4H-SiC (P63mc), P on Si's site next to a vacancy of Si, 4H polytype, charge -1, spin 1, on the hexagonal site of Si and the quasi-cubic site of Si, about Cs symmetry, nucleus: C with 3 Si at 1.82 Å, 3.32 Å from the atom with the most spin by r2SCAN on HSE06 geometries (remark: in a test radical the isotropic part was over 25% off the all-electron value) -> isotropic ¹³C hyperfine coupling a 71.3 MHz, axial ¹³C hyperfine coupling b (A∥ = a + 2b) 19.2 MHz
cubic diamond (C), complex formed by a monovacancy and H in an interstitial position (V_C–H_i), charge -1, spin 1, about C3v symmetry, nucleus: C with 1 H at 1.07 Å and 3 C at 1.51 Å, 2.73 Å from the atom with the most spin by r2SCAN on HSE06 geometries (remark: in a test radical the isotropic part was over 25% off the all-electron value) -> isotropic ¹³C hyperfine coupling a -9.29 MHz, axial ¹³C hyperfine coupling b (A∥ = a + 2b) 0.15 MHz